compound & space group & system & theory & remark & result \\
\hline
MgLa$_2$WO$_6$ (magnesium lanthanum tungsten oxide) & R$\bar{3}$ & under biaxial strain of +1.2% in the (11$\bar{2}$0) plane & r2SCAN meta-GGA & - & energy difference ΔE with respect to the unstrained lattice 2.996 meV/atom; ⟨σ$_∥$⟩ (tension positive) 3.236 GPa \\
rocksalt PbTe & - & under biaxial strain of -0.5% in the (001) plane & DFT (PBEsol) & - & energy difference ΔE with respect to the unstrained lattice 0.711 meV/atom; ⟨σ$_∥$⟩ (tension positive) -0.674 GPa \\
fluorite CaF$_2$ & - & under uniaxial strain of +1.5% in the [110] direction & rSCAN & - & energy difference ΔE with respect to the unstrained lattice 0.782 meV/atom; uniaxial stress (tension positive) 1.598 GPa \\
tetragonal BaNi2As2 & I4/mmm & +2.4% uniaxial strain along [110], other dimensions held & MACE-MPA-0 (machine-learned potential) & - & energy difference ΔE with respect to the unstrained lattice 2.855 meV/atom; uniaxial stress (tension positive) 1.843 GPa \\
Hf$_3$Ti$_2$N$_5$ (hafnium titanium nitride) & R$\bar{3}$m & under uniaxial strain of +1% in the [0001] direction & PET-OMAD-S (machine-learned potential) & - & energy difference ΔE with respect to the unstrained lattice 0.813 meV/atom; uniaxial stress (tension positive) 2.466 GPa \\
CuAu-ordered CuInS2 & P-4m2 & -1% uniaxial strain along [100] & PET-OMAD-S (machine-learned potential) & - & energy difference ΔE with respect to the unstrained lattice 0.481 meV/atom; uniaxial stress (tension positive) -0.740 GPa \\
RhCo$_2$ intermetallic & P$\bar{6}$m2 & uniaxial strain ∥ [0001]: +2%, transverse dimensions constant & DFT (PBE) & doubtful & energy difference ΔE with respect to the unstrained lattice 5.394 meV/atom \\
W$_2$MoSi$_6$ (tungsten molybdenum silicide) & C222 & -3.6% equibiaxial strain in (010), other strain components zero & DFT-LDA & - & energy difference ΔE with respect to the unstrained lattice 71.13 meV/atom; ⟨σ$_∥$⟩ (tension positive) -26.09 GPa \\
Ta$_2$O$_5$ (tantalum oxide) & Cmmm & under biaxial strain of +0.75% in the (001) plane & DFT (PBE) & - & energy difference ΔE with respect to the unstrained lattice 2.458 meV/atom; ⟨σ$_∥$⟩ (tension positive) 4.009 GPa \\
Ti$_2$SiGeO$_8$ & Imm2 & under biaxial strain of -3% in the (001) plane & r2SCAN meta-GGA & - & energy difference ΔE with respect to the unstrained lattice 24.25 meV/atom; ⟨σ$_∥$⟩ (tension positive) -13.81 GPa \\
WMoO6 & P21 & +1% biaxial strain in the (001) plane & DFT (PBEsol) & - & energy difference ΔE with respect to the unstrained lattice 0.669 meV/atom; ⟨σ$_∥$⟩ (tension positive) 1.348 GPa \\
BaCaNb$_2$O$_6$ (barium calcium niobium oxide) & P4/mmm & under biaxial strain of +1.5% in the (110) plane & PET-OMat-S (machine-learned potential) & - & energy difference ΔE with respect to the unstrained lattice 4.874 meV/atom; ⟨σ$_∥$⟩ (tension positive) 3.748 GPa \\
Co$_4$Cu intermetallic & Cm & under uniaxial strain of -1% in the [100] direction & SevenNet-0 (machine-learned potential) & - & energy difference ΔE with respect to the unstrained lattice 0.562 meV/atom; uniaxial stress (tension positive) -1.637 GPa \\
CdHgS2 & P3m1 & -2.4% biaxial strain in the (10-10) plane & PET-OMAD-S (machine-learned potential) & - & energy difference ΔE with respect to the unstrained lattice 6.496 meV/atom; ⟨σ$_∥$⟩ (tension positive) -1.754 GPa \\
LuRe$_6$Sn$_6$ intermetallic & P6/mmm & under biaxial strain of -1.2% in the (0001) plane & DFT (PBEsol) & doubtful & energy difference ΔE with respect to the unstrained lattice 6.488 meV/atom \\
Ti$_2$Pt$_3$Se$_{10}$ (titanium platinum selenide) & P$\bar{3}$m1 & under biaxial strain of +2.4% in the (0001) plane & PBE+D3(BJ) & - & energy difference ΔE with respect to the unstrained lattice 11.37 meV/atom; ⟨σ$_∥$⟩ (tension positive) 3.643 GPa \\